| Formula | System | Functional | Remark | log10 of the net rate per site in s⁻¹ at 150 °C, ignoring competing reactions | log10 of the net rate per site in s⁻¹ at 250 °C, ignoring competing reactions | log10 of the net rate per site in s⁻¹ at 350 °C, ignoring competing reactions |
|---|---|---|---|---|---|---|
| clean tungsten (110) surface | reaction Hf(OtBu)4 → C16H35HfO4* + H* (by C-H scission; Hf(OtBu)4 = tetrakis(tert-butoxo)hafnium) at a full inhibitor layer of 3-hexyne (bound by hexyne → C6H9* + ½ H2; 3.4 per nm²), less one molecule per cell,, 1.48 nm² periodic slab, gas held at 10 Pa | transition-state theory on r2SCAN+rVV10 | not checked against measurements; an unconfirmed saddle; assumes that the H is carried off; with estimated vibrations | -4.9 | -5.4 | -5.7 |